Computed values

Task: estimate the r2SCAN+rVV10 result for antipolar orthorhombic Pbca HfO2 with an aluminum cation fraction of 12.5% and a compensating oxygen-vacancy concentration of 3.12% of O sites (polar-phase (001) in-plane lattice, ε_∥ = -2%, this phase in its lowest-energy epitaxial orientation, single quasirandom Hf28Al4O62 supercell).
Answer: volume per cation site 31.67 Å³ and mean in-plane stress (positive if tensile) -4.7 GPa

Q: What does DD-r2SCAN give for Na_Ga in monoclinic gallium oxide (Ga site surrounded by 6 O atoms averaging 2.00 Å away, m_tot(q = +1) = 1 μB, m_tot(q = 0) = 0 μB) (remark: such barriers missed their lab check, and real ones can be far lower)?
A: The classical capture barrier from the configuration-coordinate curves (electron capture at charge +1) is 1.03 eV and the Marcus capture barrier (electron capture at charge +1) is 1.10 eV.

Q: What does r2SCAN+rVV10 give for the reaction AlMe2(OiPr) → AlMe(OiPr)* + Me* (dissociative adsorption) on bare Cu(111) facet (0.88 nm² supercell)?
A: The Al-C distance at the transition state (a bond that the reaction breaks) is 3.08 Å and the lower bound on the transition state's imaginary frequency is 36 cm-1.

Q: What does r2SCAN with HSE06 band edges give for Mo_i in ordered ZnSe0.25S0.75 (P-43m) (alloy with ordered site occupancies) (remark: a lower state may be missing; less sure for a partly filled d or f shell; an unsure finite-size correction; the host's gap may be too narrow)?
A: The transition level above valence band (+3/+2) is 0.80 eV and the transition level below conduction band (+3/+2) is 2.24 eV.

Q: What does ωB97M-V/C-PCM//B3LYP-D4 give for H3O⁺-mediated hydrolytic rupture of the Ge–N bond of the oxidized germanium nitride surface model GeF3-NHGe(OH)3 in aqueous acid (extra explicit waters: 3, etchant: 1 M, mechanism: associative) (remark: this method missed its lab check; probably too high, as the hydronium must stay beside the bond)?
A: The Gibbs energy barrier at 25 °C (largest rise from the reactants or any minimum reached first, even off the path) is 54.6 kJ/mol and the log10 of the Eyring rate per bond in s⁻¹ (25 °C, 1 mol/L of etchant) is 3.2.

Q: What does r²SCAN give for an O atom (bonded to 1 In and 2 Ga; 3.71 Å from the defect) at interstitial H (charge +1; as a hydroxyl; nearest metals Ga at 2.3 Å, Ga at 2.4 Å, Ga at 2.7 Å, Ga at 2.8 Å and In at 2.9 Å) in amorphous In-Ga oxide (In:Ga = 1:1) (remark: such values missed their lab check; a learned potential made the glass)?
A: The quadrupole coupling C_Q of ¹⁷O is 5.91 MHz and the field-gradient asymmetry η is 0.07.

Task: estimate the r2SCAN+rVV10 result for Nd-substituted polar orthorhombic ZrO2 with Nd on 6.25% of cation sites and 1.56% of the O sites vacant to compensate it ((001) film, equibiaxial strain -2%, one SQS realization, cell contents Zr30Nd2O63) (remark: not checked against measurements).
Answer: lattice constant a 5.189 Å, lattice constant b 4.982 Å and lattice constant c 5.192 Å

Task: estimate the r2SCAN molecular dynamics result for the recoil ejection of Si(OH) from the surface of α-quartz SiO2(10-10) with 7.6 vicinal silanols per nm² (individual trajectory after a 26.13 eV surface-normal kick toward the vacuum on Si(OH) as a whole, linked to the slab by 3 Si–O bonds, its Si located 1.35 Å below the uppermost atom, 1.31 nm² cell at 0 K).
Answer: gain in potential energy (at 60.38 fs) 17.32 eV, gain in potential energy (at 92.8 fs) 20.18 eV, gain in potential energy (at 125.58 fs) 18.18 eV and gain in potential energy (at 152.47 fs) 18.53 eV

Task: estimate the DD-RSH-CAM result for Ir_Ga in zinc-blende gallium phosphide (remark: spin-orbit coupling matters here, and is left out; less sure for a partly filled d or f shell).
Answer: transition level above valence band (+1/0) 0.60 eV, transition level below conduction band (+1/0) 1.71 eV, transition level above valence band (0/-1) 1.42 eV, transition level below conduction band (0/-1) 0.89 eV, transition level above valence band (-1/-2) 1.82 eV and transition level below conduction band (-1/-2) 0.49 eV

Task: estimate the binary-encounter-Bethe (BEB) theory on G0W0 levels//ωB97X-D3(BJ) result for gaseous PMe2(NCO) (name: (isocyanato)dimethylphosphine) (remark: not checked against measurements).
Answer: electron energy at the peak of the ionization cross section 76 eV

Q: What does r²SCAN give for an O atom (bonded to 2 In and 2 Zn; to 2 In and 3 Zn without the defect; 3.20 Å from the defect) at an O vacancy holding one H (charge +1; as H on metal; the missing O was bonded to 2 In and 2 Zn; nearest metals Zn at 1.9 Å, In at 2.0 Å, Zn at 2.3 Å, In at 2.4 Å and Zn at 3.3 Å) in amorphous In-Zn-O with In:Zn = 1:2 (remark: not checked against measurements; a learned potential made the glass; without the cell's charged background, about 0.2 eV higher per unit of positive charge; with the core hole its sign may differ)?
A: The initial-state O 1s binding-energy shift (relative to its element's mean in the defect-free film) is -0.65 eV and the initial-state O 1s binding-energy shift (relative to the same atom without the defect) is -0.04 eV.

Task: estimate the r2SCAN with half a core hole result for an O atom (neighbours Zn at 2.04 Å (which has 4 O), In at 2.07 Å (5 O), In at 2.16 Å (6 O), In at 2.52 Å (6 O); 2.38 Å from the defect) at an O vacancy (charge +2; the missing O was bonded to 4 In; nearest metals In at 2.4 Å, In at 2.4 Å, In at 2.5 Å, In at 2.6 Å and Zn at 3.7 Å) in amorphous In-Zn oxide (In:Zn = 5:1) (1 eV broadening, energy scale calibrated to ZnO's measured peak) (remark: not checked against measurements; a learned potential made the glass).
Answer: peak cross-section of the O K-edge absorption (1st of 4 peaks) 1.08 Mb, peak cross-section of the O K-edge absorption (2nd of 4 peaks) 0.81 Mb, peak cross-section of the O K-edge absorption (3rd of 4 peaks) 0.72 Mb and peak cross-section of the O K-edge absorption (4th of 4 peaks) 0.67 Mb

Task: estimate the HSE result for the Mg_Hf–Zr_Hf pair in m-hafnium oxide (charge -1, spin 1/2, about C1 symmetry, nucleus: Mg with 6 O at 2.02 to 2.24 Å, part of the defect, 2.17 Å from the atom with the most spin) (remark: this charge is never the stable one; the isotropic part lacks core polarization).
Answer: isotropic ²⁵Mg hyperfine coupling a 1.96 MHz and axial ²⁵Mg hyperfine coupling b (A∥ = a + 2b) -0.25 MHz

Q: What does r²SCAN give for the bound S–vacancy pair, with the vacancy on the Rh site, in RhAl (rhodium aluminide) (Pm-3m) (sulfur with 8 Al and 5 Rh in its coordination shell) (remark: not checked against measurements; the small cell strains the interstitial, raising its energy)?
A: The binding energy of interstitial S to the vacancy (positive if they attract, without zero-point energy) is 3.63 eV and the binding energy of interstitial S to the vacancy (positive if they attract, with zero-point energy) is 3.67 eV.

Q: What does PW6B95-D3(BJ)//ωB97X-D3(BJ) give for the complex between the products Mo(CH2CHCH2)3I and CH3CHCH2 of the gas-phase Mo(CH2CHCH2)4 + HI protolysis (S = 0) (remark: not checked against measurements)?
A: The enthalpy at 298 K relative to the separated reactants is -92.0 kJ/mol.

Q: What does HSE give for Cl on O's site in amorphous Ga-Zn oxide (Ga:Zn = 5:1) (at an O site originally bonded to Ga at 1.79 Å, Ga at 1.88 Å, Ga at 1.91 Å) (remark: a learned potential made the glass; not checked against measurements; one site in one model)?
A: The reaction energy of filling the O vacancy (negative if favourable) (from ½Cl2, charge 0 when empty and +1 when filled, Fermi level at the conduction band minimum) is 0.34 eV.

Task: estimate the DD-r2SCAN result for Ag_In in cubic indium oxide (lowest-energy configuration for each charge state) (remark: the supercell may bias an open shell's anisotropy; not checked against measurements).
Answer: slope of the formation energy with tensile biaxial strain in the (001) plane (charge +1, Fermi level at the valence band top, minimum over orientations) -5 meV/%, slope of the formation energy with tensile biaxial strain in the (001) plane (charge +1, Fermi level at the valence band top, maximum over orientations) 46 meV/%, slope of the formation energy with tensile strain under uniaxial stress along [110] (charge +1, Fermi level at the valence band top, minimum over orientations) -14 meV/% and slope of the formation energy with tensile strain under uniaxial stress along [110] (charge +1, Fermi level at the valence band top, maximum over orientations) 46 meV/%

Task: estimate the r²SCAN result for Bi_Ta in Ta4N5 (I4/m) (rich limits from the elemental reference phases or the onset of spontaneous vacancy formation, neglecting secondary compound phases) (remark: not checked against measurements).
Answer: solution energy (Ta-rich, Bi from bulk Bi) 7.74 eV and solution energy (N-rich, Bi from bulk Bi) 5.78 eV

Task: estimate the r2SCAN ΔSCF on HSE06 geometries result for a Hf atom (bonded to 5 O at 1.98 to 2.29 Å; 2.1 Å from the defect's centre; 1.2 Å into the amorphous HfO2 from the SiO2/HfO2 interface nearest the channel's upper face) at an O vacancy (charge 0; 2.7 Å into the amorphous HfO2 from the SiO2/HfO2 interface nearest the channel's upper face) in a stack of HfO2/SiO2 on Si(001) (remark: atoms' shifts narrowly missed their lab check; one small model of the interface; a final state kept from drawing electrons into an empty level; the frozen core made Hf's shifts 21% too large in test molecules).
Answer: core-level Hf 4f binding-energy shift (relative to the mean line inside the amorphous HfO2 without the defect) -0.83 eV

Task: estimate the r2SCAN + harmonic transition-state theory result for B_i diffusion in Al3Ru2 (I4/mmm) (along [001], the slowest diffusion direction) (remark: not checked against measurements).
Answer: log10 of the diffusivity in m²/s (100 °C) -35.4, log10 of the diffusivity in m²/s (400 °C) -22.1, log10 of the diffusivity in m²/s (800 °C) -15.9, activation energy of diffusion (Arrhenius slope at 400 °C) 2.22 eV and log10 of the diffusion prefactor D0 in m²/s (400 °C) -5.5

Q: What does r2SCAN on HSE06 geometries give for Mg_B in h-boron nitride (at the measured lattice, charge 0, spin 1/2, about C1 symmetry, nucleus: N with 2 B at 1.42 to 1.43 Å and 1 Mg at 1.99 Å, with the most spin) (remark: in a test radical the isotropic part was over 25% off the all-electron value)?
A: The isotropic ¹⁴N hyperfine coupling a is 60.1 MHz and the axial ¹⁴N hyperfine coupling b (A∥ = a + 2b) is 29.4 MHz.

Task: estimate the HSE result for Ga_As near the Al2O3/In0.5Ga0.5As(110) interface (interface 1, upper (110) surface of In0.5Ga0.5As adjoining Al2O3: site 3.1 Å within In0.5Ga0.5As, bonded to 2 Ga + 2 In) (remark: one site in one model; a metastable level; this method missed its lab check; includes rebonding).
Answer: vertical level above valence band of In0.5Ga0.5As (charge +2 to +1) 0.70 eV, relaxation energy after the vertical transition (charge +2 to +1) 0.63 eV and mass-weighted displacement ΔQ between the charge states (+2/+1) 14.0 amu^½ Å

Q: What does harmonic transition-state theory on rev-vdW-DF2 give for the reaction Si3H8* → SiH3SiH2* + SiH3* on Co/Si-terminated CoSi(100) precovered with 1.9 (EtCp) per nm² (1.56 nm² cell) (remark: this method missed its lab check on clean surfaces' barriers)?
A: The log10 of the backward rate constant in s⁻¹ (300 °C, per site at unit coverages) is 0.0 and the log10 of the reaction probability per collision from the gas (300 °C, if the layer doesn't block it) is 0.0.

Task: estimate the HISS result for In on Si's site near the interface of amorphous SiO2 on amorphous InGaZnO4 (5.5 Å into the amorphous SiO2 from interface 1, at a site bonded to 4 O) (remark: one site in one model; involves a charge at which the stack's own anions bond to each other; the same calculation in HSE06 missed its lab check).
Answer: transition level above valence band of amorphous InGaZnO4 (+1/0) 1.19 eV

Task: estimate the RPBE on r2SCAN geometries result for Ga_i diffusion in IrSi (iridium monosilicide) (Pnma) (lattice parameters b < a < c) (remark: not checked against measurements).
Answer: migration barrier (along [010]) 0.54 eV, migration barrier (within the (100) plane) 1.09 eV, migration barrier (in all three dimensions) 1.34 eV, solution energy at the highest saddle (against bulk Ga) 2.48 eV, energy of the true interstitial above the lowest form, where it takes a host atom's site 0.35 eV and migration barrier as a true interstitial, never resting on a host atom's site 1.36 eV

Task: estimate the r2SCAN+rVV10 result for the reaction Al-N + H2 → Al-H + H-N of one molecule with one Al-N bond in amorphous Al3O3N (at one 2.04 Å bond picked for a low transition state, with the attacked Al bonded to 1 O and 3 N, and the leaving N to 4 Al at angles of 107°, 110° and 112° to the bond) (remark: this method missed its lab check on reaction energies; a learned potential made the glass; the search is unsure in glasses with a metal).
Answer: reaction energy (from the free gas and the empty glass, negative if favourable) 0.31 eV

Task: estimate the ωB97M-V/C-PCM//B3LYP-D4 result for Si-N bond breaking by acid hydrolysis (H3O⁺ in water, Si3N4 cluster model Si(OH)3-NHSiH3) (extra explicit waters: 4, etchant: 1 M, mechanism: associative) (remark: this method missed its lab check).
Answer: Gibbs energy of the reactant complex relative to the separated reactants (25 °C) 10.7 kJ/mol, Gibbs energy of the first transition state relative to the separated reactants (Si-O forms, 25 °C) 25.1 kJ/mol, Gibbs energy of the first intermediate relative to the separated reactants (adduct, 25 °C) 5.1 kJ/mol, Gibbs energy of the second intermediate relative to the separated reactants (adduct, 25 °C) 28.2 kJ/mol, Gibbs energy of the third transition state relative to the separated reactants (Si-N breaks, 25 °C) 33.1 kJ/mol and Gibbs energy of the product complex relative to the separated reactants (25 °C) -46.5 kJ/mol

Task: estimate the RPBE//rev-vdW-DF2 result for adsorbed SiH2I on iPr-dad-precovered (0.6 nm⁻²) Ni/Si-terminated NiSi(111) (1.54 nm² cell, iPr-dad: 1,4-diisopropyl-1,4-diazabutadiene) (remark: the same calculation in rev-vdW-DF2 missed its lab check on clean surfaces; the clean surface's cell may differ in width).
Answer: change in adsorption energy from the clean surface (positive if weaker) 0.01 eV

Task: estimate the transition-state theory on HSE06-D3(BJ) on r2SCAN+rVV10 geometries result for one B atom on free-standing monolayer 1H-WSe2 with two Se vacancies, one in each face and as close as they can be (remark: not checked against measurements; bonds of the sheet break open; only between two bound sites, not for getting free; leaving the opening costs more; rough, by a factor of ten or more; no tunnelling).
Answer: log10 of the rate of crossing the barrier through the sheet in s⁻¹ (from where it lands, 25 °C) 4.6 and log10 of the rate of crossing the barrier through the sheet in s⁻¹ (from where it lands, 400 °C) 9.3

Q: What does r²SCAN give for the B_Si–Si_Hf pair in hafnon (hafnium silicate) (charge -1, Cs symmetry, local vibrational mode: the 3rd highest of 3, in a phonon gap)?
A: The angle of the motion from the c axis (for the defect's B) is 78 degrees.

Q: What does r2SCAN+rVV10 on rescaled rev-vdW-DF2 geometries give for one indium atom incorporated on the nickel sublattice of NiAl at 1.4 Å below the aluminum-terminated (100) face (In displaced from the lattice site after relaxation) (remark: the same calculation in rev-vdW-DF2 missed its lab check on pure metals; the clean slab may be magnetic; metastable, as the impurity lies over 1 eV lower away from the site)?
A: The substitution energy (In taken from gaseous InH3 minus 3/2 H2, Ni returned to ferromagnetic solid Ni) is 0.49 eV.

Task: estimate the rev-vdW-DF2 result for W(CH3)6 on Si-terminated tetragonal WSi2(112) with 14.5 preadsorbed Si atoms/nm² (supercell area of 1.24 nm²) (remark: this method missed its lab check on clean surfaces; an adsorbed state may be short-lived; the search may have missed a lower arrangement of the layer; it binds differently on the clean surface).
Answer: change in adsorption energy from the clean surface (positive if weaker) -0.10 eV